Simulation summary

We ran PBEsol on HSE06 geometries on Fe on Ga's site next to a vacancy of N in wurtzite GaN [P63mc] (charge +3, spin 5/2, about C3v symmetry, nucleus: Ga with 4 N at 1.91 to 2.00 Å and 1 Fe at 2.71 Å, 2.71 Å from the atom with the most spin, mean of 3 alike) (remark: the sign means little, as η is near 1) and found that its ⁶⁹Ga nuclear quadrupole coupling eQV_zz/h is 21.8 MHz.